Calculations on Sb₂SSeTe (space group P2₁/m, no. 11) with rVV10 (remark: without LO-TO splitting) yield an ω_max(Γ) of 239 cm-1.
Calculations on CaSr3S4 (space group P4/mmm) (+3% biaxial strain in the (100) plane) with r2SCAN+D3(BJ)-ATM yield a frequency of the lowest Γ-point optical mode (negative values denote imaginary frequencies) of 62.51 cm-1, an average high-frequency dielectric constant of 4.306 and a directionally averaged long-wavelength refractive index of 2.075.
With mBEEF, we obtain for Sn₂ZrSSe₅ (space group P3m1, no. 156) a calculated minimum direct band gap of 1.376 eV.
With PBEsol+D3, we obtain for CH₂ClF (chlorofluoromethane) (space group P2₁, no. 4) (at 4 GPa) (remark: without LO-TO splitting) an ω_max(Γ) of 3109 cm-1.
With GGA-PBEsol, we obtain for NiRuHf₂ (space group P4/mmm, no. 123) (remark: without LO-TO splitting) an ω_max(Γ) of 187 cm-1.
Calculations on VMoSe₄ (space group P6̄m2, no. 187) with r2SCAN+rVV10 (remark: without LO-TO splitting) yield an ω_max(Γ) of 359 cm-1.
With HSE06 hybrid DFT, we obtain for GaPt₂Mg (space group P4/mmm, no. 123) (remark: doubtful) a ⟨v_F⟩ of 11.16 10⁵ m/s.
With r2SCAN meta-GGA, we obtain for CuGeAsTe (space group R3m, no. 160) a frequency of the lowest Γ-point optical mode (negative values denote imaginary frequencies) of 49.31 cm-1.
With GGA-PBEsol, we obtain for IrKSe₂ (space group R3m, no. 160) an elastic Debye temperature θ_D of 248.8 K.
Calculations on CsKO2 (space group C2/c) with SCAN+rVV10 yield a V/N of 22.3 Å³ per atom.
Calculations on InGaSeTe (space group P3m1) (-1% biaxial strain in the (0001) plane) with DFT-LDA yield a V/N of 27.9 Å³ per atom.
Calculations on MgAs₂ (space group P2₁/m, no. 11) with r2SCAN meta-GGA yield a frequency of the lowest Γ-point optical mode (negative values denote imaginary frequencies) of 23.15 cm-1.
Calculations on Ir6Zn3ZrAl2 (space group Immm) with PET-OMat-S (machine-learned potential) yield a transverse wave speed c_T in a polycrystalline solid of 2.627 km s⁻¹ and an elastic Debye temperature θ_D of 357.7 K.
Calculations on Al2In2PAsSb2 (space group Fmm2) with r2SCAN meta-GGA yield a heat of formation of -0.34 eV atom⁻¹.
Calculations on Ga₄AsSb₃ (space group P3m1, no. 156) with r2SCAN meta-GGA yield a heat of formation of -0.25 eV atom⁻¹.
Calculations on SnAg (space group P4/nmm, no. 129) with r2SCAN-L (remark: doubtful: it relaxed to a cell whose proportions differ from the given one's by over 8%) yield a heat of formation of 0.12 eV atom⁻¹.